Calculated properties

| formula | case | theory | remark | result |
|---|---|---|---|---|
| a-Ga-Zn-O (cation ratio Ga:Zn = 1:2) | O atom (bonded to 2 Ga and 2 Zn; to 2 Ga and 1 Zn without the defect; 3.93 Å from the defect) at interstitial H (charge -1; as a hydroxyl; nearest metals Ga at 2.4 Å, Zn at 2.5 Å, Zn at 2.5 Å, Zn at 2.7 Å and Zn at 2.7 Å) | HSE06 on r2SCAN geometries | such values missed their lab check; a learned potential made the glass; metals trap two of the electrons, and in HSE06 such forms are almost never as stable as charge +1; includes a lasting rearrangement of the glass | C_Q(¹⁷O) 3.08 MHz |
| a-Ga-Zn-O (cation ratio Ga:Zn = 1:5) | O atom (bonded to 1 Ga and 3 Zn; 2.83 Å from the defect) at an O vacancy (charge 0; the missing O was bonded to 2 Ga and 1 Zn; nearest metals Ga at 1.5 Å, Ga at 1.5 Å, Zn at 2.1 Å, Zn at 3.0 Å and Zn at 3.4 Å) | HSE06 on r2SCAN geometries | such values missed their lab check; a learned potential made the glass | C_Q(¹⁷O) -2.27 MHz |
| amorphous In-Ga-Zn-O (In:Ga:Zn = 2:3:1) | O atom (bonded to 1 In and 2 Ga; 2.96 Å from the defect) at an O vacancy holding two H (charge +2; as one H on metal and a hydroxyl; the missing O was bonded to 1 In and 2 Ga; nearest metals Ga at 1.9 Å, In at 1.9 Å, Ga at 3.1 Å, Ga at 3.2 Å and Ga at 3.6 Å) | LAK on r2SCAN geometries | such values missed their lab check; a learned potential made the glass; includes a lasting rearrangement of the glass | C_Q(¹⁷O) 5.44 MHz |
| a-Ga-Zn-O (cation ratio Ga:Zn = 2:1) | O atom (bonded to 2 Ga and 2 Zn; 2.92 Å from the defect) at an O vacancy (charge 0; the missing O was bonded to 2 Ga and 1 Zn; nearest metals Ga at 1.4 Å, Ga at 1.7 Å, Zn at 2.1 Å, Ga at 3.5 Å and Ga at 3.8 Å) | r²SCAN | such values missed their lab check; a learned potential made the glass; the sign means little, as η is near 1 | C_Q(¹⁷O) 3.01 MHz; quadrupolar asymmetry 0.99 |
| amorphous In-Ga-Zn-O (In:Ga:Zn = 1:4:1) | O atom (neighbours Ga at 1.84 Å (which has 4 O), Zn at 1.99 Å (4 O), In at 2.11 Å (6 O); 2.58 Å from the defect) at an O vacancy (charge 0; the missing O was bonded to 2 Ga and 1 Zn; nearest metals Ga at 1.5 Å, Ga at 1.6 Å, Zn at 2.2 Å, Zn at 3.6 Å and Zn at 3.6 Å) | LAK on r2SCAN geometries | such values missed their lab check; a learned potential made the glass | C_Q(¹⁷O) 4.57 MHz; quadrupolar asymmetry 0.89 |
| amorphous In-Ga-Zn-O (In:Ga:Zn = 2:1:1) | O atom (bonded to 3 Ga; 3.51 Å from the defect) at an O vacancy (charge +2; the missing O was bonded to 2 Ga and 1 Zn; nearest metals Ga at 1.8 Å, Zn at 1.9 Å, Ga at 2.7 Å, Ga at 2.7 Å and Ga at 3.4 Å) | HSE06 on r2SCAN geometries | such values missed their lab check; a learned potential made the glass | C_Q(¹⁷O) 5.71 MHz |
| a-In-Zn-O (cation ratio In:Zn = 1:3) | O atom (bonded to 3 Zn; 3.32 Å from the defect) at interstitial H (charge +1; as a hydroxyl; nearest metals Zn at 2.4 Å, Zn at 2.5 Å, Zn at 2.7 Å, In at 2.8 Å and Zn at 3.0 Å) | r²SCAN | such values missed their lab check; a learned potential made the glass | C_Q(¹⁷O) 4.04 MHz; quadrupolar asymmetry 0.53 |
| amorphous In-Ga-Zn-O (In:Ga:Zn = 1:3:2) | O atom (bonded to 2 Ga and 1 Zn; 2.63 Å from the defect) at an O vacancy with one H 2.1 Å away (charge -1; as H on metal; the missing O was bonded to 1 In, 1 Ga and 1 Zn; the metals nearest to the vacant site are Zn at 1.5 Å, Ga at 1.6 Å, In at 2.4 Å, Ga at 3.1 Å and Zn at 3.3 Å) | r²SCAN | such values missed their lab check; a learned potential made the glass; the structure isn't a minimum in HSE06; metals trap two of the electrons, and in HSE06 such forms are almost never as stable as charge +1 | C_Q(¹⁷O) 4.15 MHz; quadrupolar asymmetry 0.64 |
| a-In-Ga-O (cation ratio In:Ga = 1:1) | O atom (bonded to 2 In and 1 Ga; to 2 In and 2 Ga without the defect; 1.69 Å from the defect) at an O vacancy (charge +2; the missing O was bonded to 2 In and 1 Ga; nearest metals In at 1.9 Å, In at 2.3 Å, Ga at 2.6 Å, Ga at 3.1 Å and In at 3.2 Å) | LAK on r2SCAN geometries | such values missed their lab check; a learned potential made the glass | C_Q(¹⁷O) -1.59 MHz |
| amorphous In-Ga-Zn-O (In:Ga:Zn = 1:2:1) | O atom (bonded to 1 In, 1 Ga and 2 Zn; 3.00 Å from the defect) at an O vacancy (charge 0; the missing O was bonded to 2 In and 1 Ga; nearest metals Zn at 1.5 Å, Ga at 1.8 Å, In at 2.2 Å, In at 2.4 Å and In at 3.7 Å) | r²SCAN | such values missed their lab check; a learned potential made the glass | C_Q(¹⁷O) 3.14 MHz; quadrupolar asymmetry 0.19 |
| amorphous In-Ga-Zn oxide (In:Ga:Zn = 3:1:1) | O atom (bonded to 3 In; 2.76 Å from the defect) at interstitial H (charge -1; as H on metal; nearest metals Zn at 1.6 Å, In at 1.9 Å, In at 2.3 Å, Zn at 3.0 Å and Zn at 3.5 Å) | HSE06 on r2SCAN geometries | such values missed their lab check; a learned potential made the glass; usually not the lowest form at this charge | C_Q(¹⁷O) 5.84 MHz |
| amorphous InGaZnO₄ | O atom (bonded to 2 In, 1 Ga and 1 Zn; 3.43 Å from the defect) at an O vacancy with one H 4.0 Å away (charge -1; as H on metal; the missing O was bonded to 1 In, 1 Ga and 1 Zn; the metals nearest to the vacant site are Ga at 1.4 Å, In at 1.7 Å, Zn at 2.2 Å, Zn at 3.3 Å and In at 3.5 Å) | HSE06 on r2SCAN geometries | such values missed their lab check; a learned potential made the glass; metals trap two of the electrons, and in HSE06 such forms are almost never as stable as charge +1 | C_Q(¹⁷O) 3.78 MHz |
| a-In-Ga-O (cation ratio In:Ga = 2:1) | O atom (bonded to 2 In and 1 Ga at 1.84 to 2.13 Å), defect-free quenched configuration #7 | HSE06 on r2SCAN geometries | such values missed their lab check; a learned potential made the glass | C_Q(¹⁷O) 4.43 MHz |
| a-Ga-Zn-O (cation ratio Ga:Zn = 5:1) | O atom (bonded to 2 Ga and 1 Zn at 1.83 to 1.92 Å), defect-free quenched configuration #8 | HSE06 on r2SCAN geometries | such values missed their lab check; a learned potential made the glass | C_Q(¹⁷O) 5.60 MHz |
| amorphous In-Ga oxide (In:Ga = 1:5) | O atom (bonded to 1 In and 2 Ga; 2.97 Å from the defect) at interstitial H (charge -1; as H on metal; nearest metals Ga at 1.5 Å, In at 2.2 Å, Ga at 2.7 Å, Ga at 3.1 Å and Ga at 3.2 Å) | r²SCAN | such values missed their lab check; a learned potential made the glass; usually not the lowest form at this charge | C_Q(¹⁷O) 4.88 MHz; quadrupolar asymmetry 0.48 |
| amorphous In-Ga-Zn-O (In:Ga:Zn = 3:2:1) | O atom (bonded to 1 In and 2 Ga at 1.87 to 2.16 Å), defect-free quenched configuration #3 | HSE06 on r2SCAN geometries | such values missed their lab check; a learned potential made the glass | C_Q(¹⁷O) 5.57 MHz |
| a-In-Zn-O (cation ratio In:Zn = 1:2) | O atom (bonded to 2 In and 2 Zn at 1.99 to 2.25 Å), defect-free quenched configuration #6 | HSE06 on r2SCAN geometries | such values missed their lab check; a learned potential made the glass | C_Q(¹⁷O) 2.29 MHz |
| a-Ga-Zn-O (cation ratio Ga:Zn = 1:1) | O atom (bonded to 1 Ga and 2 Zn; 3.39 Å from the defect) at interstitial H (charge -1; as a hydroxyl; nearest metals Zn at 2.6 Å, Ga at 2.6 Å, Zn at 2.7 Å, Zn at 2.8 Å and Ga at 2.9 Å) | LAK on r2SCAN geometries | such values missed their lab check; a learned potential made the glass; metals trap two of the electrons | C_Q(¹⁷O) 3.99 MHz |
| amorphous In-Zn oxide (In:Zn = 2:1) | O atom (bonded to 3 In and 1 Zn; 3.73 Å from the defect) at an O vacancy holding one H (charge +1; as H on metal; the missing O was bonded to 2 In and 2 Zn; nearest metals Zn at 1.8 Å, Zn at 2.0 Å, In at 2.1 Å, In at 3.0 Å and In at 3.7 Å) | LAK on r2SCAN geometries | such values missed their lab check; a learned potential made the glass; includes a lasting rearrangement of the glass; the sign means little, as η is near 1 | C_Q(¹⁷O) 2.52 MHz |
| amorphous Ga₂O₃ | O atom (bonded to 3 Ga; 2.68 Å from the defect) at an O vacancy holding two H (charge 0; as two H on metals; the missing O was bonded to 3 Ga; nearest metals Ga at 1.8 Å, Ga at 1.9 Å, Ga at 2.0 Å, Ga at 2.8 Å and Ga at 3.2 Å) | r²SCAN | such values missed their lab check; a learned potential made the glass | C_Q(¹⁷O) 4.56 MHz; quadrupolar asymmetry 0.38 |
| amorphous In-Ga oxide (In:Ga = 3:1) | O atom (bonded to 3 In and 1 Ga; 3.26 Å from the defect) at an O vacancy (charge 0; the missing O was bonded to 4 In; nearest metals In at 1.8 Å, In at 2.0 Å, In at 2.4 Å, In at 2.6 Å and In at 3.3 Å) | LAK on r2SCAN geometries | such values missed their lab check; a learned potential made the glass; it may ionize in a larger cell | C_Q(¹⁷O) 1.26 MHz |
| a-In-Zn-O (cation ratio In:Zn = 5:1) | O atom (bonded to 3 In; 3.36 Å from the defect) at interstitial H (charge -1; as a hydroxyl; nearest metals In at 2.5 Å, In at 2.5 Å, In at 2.6 Å, In at 2.9 Å and In at 2.9 Å) | LAK on r2SCAN geometries | such values missed their lab check; a learned potential made the glass; the structure isn't a minimum in HSE06; it may ionize in a larger cell; metals trap two of the electrons, and in HSE06 such forms are almost never as stable as charge +1; includes a lasting rearrangement of the glass | C_Q(¹⁷O) 5.06 MHz |
| amorphous In-Ga-Zn oxide (In:Ga:Zn = 2:1:3) | O atom (bonded to 2 In and 2 Zn; 3.98 Å from the defect) at an O vacancy (charge +2; the missing O was bonded to 2 In and 2 Zn; nearest metals Zn at 1.8 Å, In at 2.6 Å, Zn at 2.6 Å, In at 2.7 Å and In at 3.4 Å) | r²SCAN | such values missed their lab check; a learned potential made the glass; includes a lasting rearrangement of the glass | C_Q(¹⁷O) -2.30 MHz; quadrupolar asymmetry 0.70 |
| amorphous In-Ga-Zn-O (In:Ga:Zn = 4:1:1) | O atom (bonded to 2 In and 1 Zn; 3.07 Å from the defect) at an O vacancy with one H 3.7 Å away (charge -1; as H on metal; the missing O was bonded to 4 In; the metals nearest to the vacant site are Ga at 1.7 Å, In at 1.7 Å, In at 1.8 Å, In at 3.2 Å and Zn at 3.6 Å) | HSE06 on r2SCAN geometries | such values missed their lab check; a learned potential made the glass; it may ionize in a larger cell; metals trap two of the electrons, and in HSE06 such forms are almost never as stable as charge +1 | C_Q(¹⁷O) 5.03 MHz |